First-principles data

We ran DFT (PBE) on B33 ZrNi(001) surface (space group Cmcm, #63) (8.1 Å thick film) and found that its mean distance to the nearest neighbour is 2.576 Å, its distance between the film's outermost nuclei is 5.953 Å and its shortest distance between two atoms is 2.565 Å.
When tetragonal SrCa2PbO (space group P4/mmm, #123) is calculated with PW91 (remark: doubtful: it includes the strain energy of another functional's geometry), the energy of mixing from Sr3PbO and Ca3PbO in the Pm-3m structure is 21.44 meV/atom.
We ran DFT (PBE) on the (010) surface of Al2GaP2As (space group Imm2) (5.9 Å film) and found that its surface energy is 0.8 J/m².
We ran HSE06@PBE on the (010) surface of Ga4AlP5 (space group Imm2) (9.7 Å film) and found that its calculated smallest direct gap is 2.262 eV.